DFT results

Q: What does DFT (r2SCAN) give for the (11-1)/(-1-15)[1-10] asymmetric tilt CSL boundary (Σ = 3) in B1-phase TiN (remark: not checked against measurements; a lower structure may exist)?
A: The separation work is 2.69 J/m².

Q: What does RPBE give for the Σ49 (9-14)[11-2] symmetric tilt grain boundary in fcc Rh (remark: not checked against measurements)?
A: The separation work is 3.10 J/m².

Q: What does RPBE give for the Σ3 (774)/(558) [1-10] asymmetric tilt GB in bcc Ta (remark: not checked against measurements; may depend on the cell's size)?
A: The separation work is 3.92 J/m².

Q: What does DFT (PBEsol) give for Ru (hcp) bicrystal with a (1 1 -2 11) symmetric tilt boundary, rotation axis [1-100] (remark: not checked against measurements)?
A: The separation work is 4.65 J/m².